Simulation summary

| Crystal | Space group | Method | Result | measured |
|---|---|---|---|---|
| MgRuTeO$_6$ | P4$_2$nm, #102 | DFT-HSE06 | calculated lowest direct bandgap 2.50 eV | - |
| Sr$_2$ScMoO$_6$ | P2$_1$/c, #14 | r²SCAN+U | depth of the other spin channel's band edge below the valence band maximum 1.73 eV; energy of the other spin channel's band edge above the conduction band minimum 0.53 eV | - |
| TaNb$_6$Ir | Pm-3, #200 | DFT-r2SCAN | n(Ta 5d) per atom summed over filled states 3.9; occupied Ta 5d band center relative to the Fermi level -1.84 eV; n(Nb 4d) per atom summed over filled states 4.2; occupied Nb 4d band center relative to the Fermi level -2.05 eV; n(Ir 5d) per atom summed over filled states 7.7; occupied Ir 5d band center relative to the Fermi level -3.26 eV | - |
| NaCmSe$_2$ | R-3m, #166 | r²SCAN+rVV10 | Cm–Se nearest-neighbor distance 2.92 Å; distance between the nearest sodium and selenium atoms 3.02 Å | - |
| La2Cu2In3 | C2/m | DFT-r2SCAN | reflectivity at 450 nm 54 %; reflectivity at 550 nm 58 %; reflectivity at 633 nm 60 %; reflectivity at 650 nm 60 % | - |
| MoNi | Cmcm, #63 | DFT-r2SCAN | ΔE$_f$ 0.02 eV atom⁻¹ | - |
| Sm2Mo3O12 | C2/c | DFT-r2SCAN | elastic shear modulus 17.3 GPa; Young's modulus E 48.2 GPa; Poisson coefficient 0.39; mass per unit volume 5.45 g/cc; bulk modulus (K) 74.7 GPa; A$_U$ 11 | Sm2Mo3O12 (phase not stated): density = 5.36 g/cm³ |
| ThNbN$_3$ | Cmcm, #63 | DFT-r2SCAN | bulk modulus 175 GPa | - |
| PbTiO$_3$ | P2$_1$/c, #14 | DFT-r2SCAN | m$_e$* (7° from [001]) 0.66 m0; electron effective mass along the b axis 1.3 m0; electron effective mass m* along a direction tilted 7° from the reciprocal axis a* 1.4 m0 | - |
| SrZn$_2$O$_3$ | Immm, #71 | DFT-r2SCAN | bulk modulus 134 GPa | - |
| LiCaRhH$_6$ | F-43m, #216 | DFT-r2SCAN | distance between the nearest rhodium and hydrogen atoms 1.65 Å; distance between the nearest calcium and hydrogen atoms 2.47 Å; distance between the nearest lithium and hydrogen atoms 2.47 Å | - |
| Eu$_3$Ni$_6$Si$_2$ | Im-3m, #229 | DFT-r2SCAN | Ni NQCC (absolute value) 10.4 MHz; highest Ni NQR frequency 5.23 MHz; EFG V$_{zz}$ (Si) 0.53 ×10²¹ V/m²; asymmetry parameter η of the Si EFG tensor 0.00 | - |